Simulation summary

When Ag2PbGeO4 in P-6m2 is calculated with PBEsol, the calculated bandgap is 0.19 eV.
When BaSrPt2Pb6 in Amm2 is calculated with WC, the calculated bandgap is 0.00 eV.
When Ge4SiC in P3m1 ((0001) in-plane biaxial strain of -3%) is calculated with GFN1-xTB (tight binding), the calculated bandgap is 0.00 eV.
We ran mTASK on AsNO in Cc (at the lattice parameters of PNO) and found that its calculated bandgap is 4.63 eV.
When NbWMo6 in P4/mmm is calculated with HSE06, the calculated bandgap is 0.00 eV.
We ran PBEsol on SrCd5P4 in P-3m1 and found that its calculated bandgap is 0.00 eV.
When In2Sb2B3N7 in Imm2 (at the lattice parameters of In2Al2B3N7) is calculated with PBEsol, the calculated bandgap is 0.00 eV.
We ran HSE06 on LaHgGa in P63/mmc and found that its calculated bandgap is 0.00 eV.
When C10H10AuN2Se8 in P-1 is calculated with B3PW91, the calculated bandgap is 0.59 eV.
We ran r2SCAN on CdHg4Se3STe in C2221 ((010) in-plane biaxial strain of +2%) and found that its calculated bandgap is 0.00 eV.
We ran LDA on TaCu2 in Fmmm and found that its calculated bandgap is 0.00 eV.
We ran r2SCAN on C6I2N4Se2 in P21/c (P = 6 GPa) and found that its calculated bandgap is 0.00 eV.
When BaAl2NbO6 in I-42m is calculated with r2SCAN, the calculated bandgap is 0.00 eV.
When Ba2Ag2Te2Se in C2/m is calculated with M08-SO, the calculated bandgap is 3.39 eV.
When CsSrP in P4/nmm is calculated with HSE06, the calculated bandgap is 1.88 eV.
We ran HSE06 on Cu2CrSe4 in I-42m and found that its calculated bandgap is 0.88 eV.
We ran B1WC on titanium orthosilicate in P21 (at the lattice parameters of SiGeO4) and found that its calculated bandgap is 5.32 eV.
We ran LDA on Ti2NbAl9 in C2/m ((001) in-plane biaxial strain of +1%) and found that its calculated bandgap is 0.00 eV.
When MoCrGaC in P-3m1 is calculated with vdW-DF3-opt2, the calculated bandgap is 0.00 eV.
We ran HSE06+D3 on LiH3NI in P21 and found that its calculated bandgap is 5.18 eV.
When C5H3At2N in Fmm2 is calculated with DD-PBE0, the calculated bandgap is 4.20 eV.
When C11H12FAtN4O3 in P1 is calculated with revM11, the calculated bandgap is 9.20 eV.
We ran rev-vdW-DF2 on Ti2ReS3Se3 in Cm and found that its calculated bandgap is 0.00 eV.
We ran r2SCAN+D3(BJ) on C6H6N2O4S in Cc and found that its calculated bandgap is 2.92 eV.
When FeCoPd6 in P4/mmm ((001) in-plane biaxial strain of -1.5%) is calculated with PBEsol+DMFT, the calculated bandgap is 0.00 eV.
We ran HSE06 on CoPd4Zn in P4/mmm (P = 6 GPa) and found that its calculated bandgap is 0.00 eV.
When TiAgNiGa in F-43m is calculated with LAK, the calculated bandgap is 0.00 eV.
When AgPAsN in C2 is calculated with LDA, the calculated bandgap is 0.00 eV.
We ran GW (G0W0 from PBEsol) on a sheet of ScGeBiTe4 (+1% biaxial strain in its plane) (remark: doubtful: the step to a band edge, which was taken from another method's bands, may not hold here) and found that its calculated bandgap is 1.33 eV.
When TiVN2 in R-3m (ε = +2.4% along [11-20], all other strain components zero) is calculated with PBEsol+DMFT, the calculated bandgap is 0.00 eV.
When HgZn4SeTe4 in Cm (at 6 GPa) is calculated with GLLB-SC, the calculated bandgap is 1.34 eV.
When Pb3FeNb2O9 in P-3m1 is calculated with HSE06 (remark: doubtful), the calculated bandgap is 0.65 eV.